Simulation summary

Within r²SCAN, Y2Ge2O7 (C2/m) is found to have a calculated band-gap energy of 4.77 eV.

Within r²SCAN, CdBe3S2Se2 (No. 160) is found to have a density of 4.114 g/cc, a ⟨dNN⟩ of 2.194 Å, a unit-cell parameter a of 3.679 Å, a cell parameter along the c axis of 37.35 Å and a mean Cd-site bond distance (CN = 4) of 2.565 Å.

Bi3AuCo (No. 11) (+2% biaxial strain in the (001) plane, other dimensions held) was studied in HISS+SOC, where its calculated band-gap energy equals 0.00 eV.

Within r²SCAN+rVV10, Sn3Pb2SeTe4 (C2/m) (remark: doubtful: it includes the strain energy of another functional's geometry) is found to have a ΔE_mix vs. C2/m Pb5SeTe4 and C2/m Sn5SeTe4 of 4.166 meV/atom.

Within PET-MAD-S 1.6 (machine-learned potential), Tl4CdSb4Te (No. 160) (on the lattice of CdTl4Sb4Se) is found to have a lowest ω_opt(Γ) (< 0 if imaginary) of 17.43 cm^-1.

Within BEEF-vdW, GaZr4Si (No. 97) is found to have a volume per atom of 20.0 Å3/atom.

Within MGGAC, BeMn3Te4 (P3m1) (remark: not the ground state) is found to have a net spin moment of 1.87 μB/atom.

Ti3Pd2Zn (P4mm) was studied in GGA-PBEsol (remark: without LO-TO splitting), where its highest Γ-point phonon frequency equals 307 cm^-1.